Simulation summary

clean Cu(111) vs. methylated amorphous SiO$_{2}$ as a proxy for SiOCH, with Si-CH$_{3}$ and OH densities of 2.8 and 1.4 nm⁻², initial uptake of bis(ethylcyclopentadienyl)ruthenium after the inhibitor acetylacetone (enol) (100 Pa; a full layer wherever it stays), at 10 Pa precursor / transition-state theory on r²SCAN+rVV10 (no better than guessing on published processes) (remark: this method missed its lab check on sticking probabilities; first steps on ideal surfaces, not a film's selectivity; one patch of a glass that a learned potential made; the slab may have a lower form; this approach missed its lab check on selectivity; uptake on Cu(111) may be too high; uptake on SiOCH may be too high) / log10 of the uptake rate ratio of Cu(111) to SiOCH at 250 °C: 5.7 / log10 of the uptake rate ratio of Cu(111) to SiOCH at 350 °C: 4.1